Simulation summary

Q: What does GGA-PBEsol give for monoclinic Sc3Al2InN6 (C2/m, no. 12) (biaxially strained by -1.5% in the (001) plane)?
A: The distance from nitrogen to the furthest atom in its first coordination sphere is 2.334 angstrom and the εzz (z normal to the (001) plane) is 0.947 %.